{"compound": "Ge2Pd12Si3Zr", "space_group": "P-6", "method": "DFT-PBEsol", "remark": "doubtful: it includes the strain energy of another functional's geometry", "mixing energy relative to Pd4GeSi and Pd4ZrSi in the P-6 structure [meV per atom]": 2.219}